First-principles data

* a-In-Zn-O (cation ratio In:Zn = 2:1), In atom (bonded to 5 O at 2.06 to 2.14 Å), melt-quench model no. 7, without defects: r2SCAN with semicore states (remark: such values missed their lab check, which had only other elements; a learned potential made the glass) quadrupole coupling constant C_Q of ¹¹⁵In 167 MHz